Formula  Symmetry  System  Method  Remark  Result  experimental value
AgZnInSe3  Cm, #8  -  r²SCAN+rVV10  -  ρ_calc 5.64 g/cm³; ΔE vs. competing phases 18 meV/atom; atomisation energy per atom 3.19 eV/atom  -
CdZn(NH2)F3  P21, #4  -  hybrid DFT (HSE06)  -  mean atomic volume 13 Å³ per atom  -
TiO2 (titanium dioxide)  P321, #150  -  DFT (PBEsol)  -  formation energy -3.1 eV/atom  TiO2 (phase not stated): formation enthalpy -944 kJ/mol, or -3.261 eV/atom (298 K)
HoIrSb  Pnma  -  DFT (r2SCAN)  4f moments left out  magnetic moment per atom 0.0 μ_B/atom  -
GaAlAs2O8  P-31m, #162  -  r²SCAN+rVV10  -  shear modulus 129 GPa; Young's modulus (Y) 324 GPa  -
(112)-oriented BaCaSn surface  Pnma, #62  -  DFT (r2SCAN)  -  γ_surf 0.7 J/m2  -
CdS (cadmium sulfide)  Imm2, #44  -  r²SCAN+rVV10  -  formation energy -0.7 eV/atom  CdS (P63mc): formation enthalpy -0.746 eV/atom (298 K)
CaMg7O8  Fm-3m, #225  -  DFT (r2SCAN)  -  ρ_calc 3.55 g/cm³; ΔE vs. competing phases 64 meV/atom; atomisation energy per atom 5.24 eV/atom  -
Sr2PtTiO6  P21/c  -  hybrid DFT (HSE06)  -  calculated band gap Eg 2.6 eV  -
Co7AlO12  R-3, #148  -  DFT (r2SCAN)  -  magnetic moment per atom 0.0 μ_B/atom  -
LiSn2As3  Cmc21  -  DFT (r2SCAN)  -  ρ_calc 4.78 g/cm³; ΔE vs. competing phases 105 meV/atom; atomisation energy per atom 2.95 eV/atom; density of states at the Fermi level 0.03 per eV per atom  -
Cu57S8  P4mm, #99  -  r²SCAN+rVV10  -  magnetic moment per atom 0.0 μ_B/atom  -
Pd2Te3S  P-3m1  (0001) surface  r²SCAN+rVV10  -  γ_surf 0.3 J/m2  -
rhombohedral BaTiO3  R3m  -  hybrid DFT (HSE06)  -  calculated minimum direct band gap 4.33 eV  BaTiO3 (tetragonal, P4mm): smallest direct gap 3.05 eV (single crystal, 298 K, from k^2 extrapolation, optical absorption edge)
Pt5Ge2  C2/c  (100) surface  DFT (r2SCAN)  -  ΔE_O* (r2SCAN) 1.32 eV; energy of adsorption of OH (r²SCAN meta-GGA) -0.02 eV; r2SCAN adsorption energy of O relative to that of OH 1.34 eV  -
TiMnFeCo  F-43m, #216  -  DFT (r2SCAN)  -  shear modulus 55 GPa; Young's modulus (Y) 143 GPa  -
Zn8Ga4TaSb3N16  P1, #1  -  HSEsol  -  ρ_calc 6.73 g/cm³; ΔE vs. competing phases 21 meV/atom  -
W(N3)6 (tungsten hexaazide)  P-3, #147  (12-30) surface plane  r²SCAN+rVV10  perhaps lowered by a distortion  γ_surf 0.1 J/m2  -
NaLiS  Pnma, #62  -  DFT (r2SCAN)  -  formation energy -1.4 eV/atom  -
Na2Sr4(O2)5  C2/m, #12  -  hybrid DFT (HSE06)  -  calculated band gap Eg 4.6 eV  -
Mn3In2Te3O18  R32, #155  -  DFT (r2SCAN)  -  bulk modulus B0 135 GPa  -
Ba7Cu2Bi  Cmc21  -  r²SCAN+rVV10  -  maximum on-site magnetic moment 0.10 μB; saturation magnetisation μ_0M_s 0.00 T; magnitude of the spin polarisation P at the Fermi energy 0.00 %  -
(0001)-oriented Zr9Ta7N24 surface  R-3, #148  -  DFT (r2SCAN)  -  work function 5.5 eV  -
NaGd2Os5Si5  P4/nmm  -  DFT (r2SCAN)  -  formation energy -0.6 eV/atom  -